GST124 (R-3m, rhombohedral), (10-11) surface plane, 3.7 Å thin film by PBEsol -> nearest-neighbor distance averaged over all atoms 2.880 Å, z_max − z_min of the slab's atomic positions 3.943 Å, minimum distance between any two atoms 2.834 Å
InZnRbAs2 (C2/m, monoclinic) by r2SCAN -> directional harmonic mean hole mass ⟨1/mh*⟩⁻¹ 0.612 m0
Sc4C2SSe (P-6m2, hexagonal), (11-20) surface plane, 6.9 Å thin film by HISS+SOC (remark: doubtful: this k-mesh is coarse for a metal) -> electron affinity χ 2.8 eV
PtSTe (Pm, monoclinic), point defect Cl_S (site 3 of 4), substituted fraction x = 1/16 by rVV10 -> ΔE_sub -0.2 eV